Simulation summary

1. Cl-substituted a-HfO$_2$ that started with 6.7 OH per nm², with 5.0 Cl per nm² replacing OH, recoil ejection of HfCl from the surface, collective outward surface-normal kick of HfCl, 3 Hf-O and 2 Hf-Cl substrate bonds, Hf 2.36 Å below the highest atom, 1.19 nm² cell, 0 K: r2SCAN molecular dynamics (remark: not checked against measurements; a learned potential made the glass) estimated outward kinetic energy E$_k$ retained by HfClO(OH) after ejection by a recoil of 14.41 eV 1.10 eV, estimated outward kinetic energy E$_k$ retained by HfClO(OH) after ejection by a recoil of 18.75 eV 3.41 eV, estimated outward kinetic energy E$_k$ retained by HfClO(OH) after ejection by a recoil of 26.79 eV 8.71 eV